Calculated properties

[LDA] wurtzite-derived zinc silicon nitride, pressurized to 20 GPa: electron effective mass = 0.40 m_e
[PBEsol+D3(BJ)] CuSbF2Br2 in Pmn21: electron effective mass = 0.63 m_e
[PBEsol] LiAg₃S₂ in No. 72: electron effective mass = 0.30 m_e
[PBE+SOC] argutite (germanium dioxide), pressurized to 12 GPa: electron effective mass = 0.27 m_e